| Crystal | Symmetry | System | Theory | Theoretical E_gap [eV] |
|---|---|---|---|---|
| MgZnSSe | P3m1 | at 6 GPa | GW (G0W0 from PBE) | 3.39 |
| CaC₂-I | I4/mmm | +3% [110] uniaxial strain | PBE0@PBE | 3.47 |